Computed values

* PtAl2 (Fm-3m), free-standing [110] NW (diameter 0.46 nm), modeled as a periodic Al3Pt cell of 4 atoms: RPBE on rescaled r2SCAN geometries g(E_F), electronic density of states per atom at the Fermi level 0.924 states/(eV atom)
* Zr4Al3 (P6/mmm), Al randomly substituted for Zr, Zr-site fraction 11%, overall site fraction 6.2/100: LDA on PBEsol geometries g(E_F), electronic density of states per atom at the Fermi level 0.54 states/(eV atom)